Simulation summary

cubic Co₂₁B₆Sb₂ (Fm3̄m) / r2SCAN / highest magnetic moment on any atom 2.11 μB / magnetisation μ_0M 1.00 T / abs(P(E_F)) 40 % / energy advantage of parallel spin alignment over the best alternative arrangement 24 meV per magnetic atom
τ-Hf₂Ni₂₁B₆ / r2SCAN (remark: the magnetic order is undecided) / highest magnetic moment on any atom 0.15 μB / magnetisation μ_0M 0.02 T / abs(P(E_F)) 7 % / energy advantage of parallel spin alignment over the best alternative arrangement 1 meV per magnetic atom
Sc2S (Pnma) / r2SCAN (remark: the magnetic order is undecided) / highest magnetic moment on any atom 0.21 μB / magnetisation μ_0M 0.09 T / abs(P(E_F)) 6 % / energy advantage of parallel spin alignment over the best alternative arrangement 1 meV per magnetic atom
orthorhombic CuCrO₄ (Cmcm) / r²SCAN+U / highest magnetic moment on any atom 0.72 μB / magnetisation μ_0M 0.00 T / energy advantage of parallel spin alignment over the best alternative arrangement -3 meV per magnetic atom
monoclinic Fe₆Ga₂Al (C2/m) / r2SCAN / highest magnetic moment on any atom 2.73 μB / magnetisation μ_0M 1.58 T / abs(P(E_F)) 10 % / energy advantage of parallel spin alignment over the best alternative arrangement 75 meV per magnetic atom
tetragonal Zn₃MnS₄ (I4̄2m) / r²SCAN+rVV10 / highest magnetic moment on any atom 4.17 μB / magnetisation μ_0M 0.00 T / energy advantage of parallel spin alignment over the best alternative arrangement -7 meV per magnetic atom
monoclinic AgNiPd₂O₆ (C2/m) / r2SCAN / highest magnetic moment on any atom 0.85 μB / magnetisation μ_0M 0.00 T / energy advantage of parallel spin alignment over the best alternative arrangement -2 meV per magnetic atom
tetragonal Cs₂NiO₂ (I4/mmm) / r²SCAN+U / highest magnetic moment on any atom 1.34 μB / magnetisation μ_0M 0.00 T / energy advantage of parallel spin alignment over the best alternative arrangement -3 meV per magnetic atom
Y5Ga3 (P63/mcm) / r2SCAN / highest magnetic moment on any atom 0.08 μB / magnetisation μ_0M 0.05 T / abs(P(E_F)) 0.00 %
tetragonal Ti₃BiTe (P4/nmm) / r2SCAN / highest magnetic moment on any atom 0.89 μB / magnetisation μ_0M 0.00 T / abs(P(E_F)) 0.00 % / energy advantage of parallel spin alignment over the best alternative arrangement -11 meV per magnetic atom
monoclinic CaCu₂V₂O₈ (P2₁/c) / r²SCAN+U (remark: the magnetic order is undecided) / highest magnetic moment on any atom 0.71 μB / magnetisation μ_0M 0.00 T / energy advantage of parallel spin alignment over the best alternative arrangement -1 meV per magnetic atom
Mn2OF3 (Imma) / r²SCAN+U / highest magnetic moment on any atom 4.06 μB / magnetisation μ_0M 1.46 T / energy advantage of parallel spin alignment over the best alternative arrangement 4 meV per magnetic atom